Computed values

When a surface Co atom (bonded to 9 Co, and to 2 C and Co of the adsorbate; 0.3 Å above the adsorbate-free surface's top heavy atom) beside reacted CoCp2 (split into C10H8Co (on Co) and 2 × H (on Co)) on pristine Co(0001) (adsorption density 1.19 nm⁻²) is calculated with PBEsol ΔSCF on r2SCAN+rVV10 geometries (remark: its lab check passed, but had no case like this; other products may be lower; about the mean of a spin-split line), the cobalt 2p3/2 core-electron binding energy shift (ΔCEBE) from the same level in the substrate is -0.25 eV.